the AlP–Al0.4375Ga0.5625P heterointerface, (110) orientation, at the in-plane lattice constant of GaP was studied in HSE06 + SOC, where its electron barrier from the first layer into the second equals 0.340 eV, its hole barrier from the first layer into the second equals -0.331 eV, its computed first layer's gap equals 2.193 eV and its computed second layer's gap equals 2.202 eV. MgO(001) covered by Ta(110) was studied in r2SCAN+rVV10 (remark: this method failed a lab check: a work of adhesion's change between two substrates), where its work of separation equals 0.92 J/m², its work of adhesion (at most twice the metal's surface energy) equals 0.92 J/m² and its contact angle equals 133 degrees. amorphous Al2O3 with a crystalline TaN metal gate was studied in r²SCAN (remark: a learned potential made the glass), where its work function of the parted electrode equals 4.884 eV and its unrelaxed work of separation equals 1.155 J/m². Within r2SCAN+rVV10, a GaS/WSeTe heterobilayer is found to have a binding energy of 14.79 meV/Å², a spacing of 3.743 Å and an interface dipole of 0.004 eV.